Calculated properties

Formula, Space group, Functional, Result
Ra2UPuO6, Fm-3m, r²SCAN+U, ΔE_hull 0.0 meV per atom; volumetric mass density 9.56 g/cm3
K2RuTe3O12, R-3m, r²SCAN, ⟨μ_spin(Ru)⟩ including induced moments 2 μB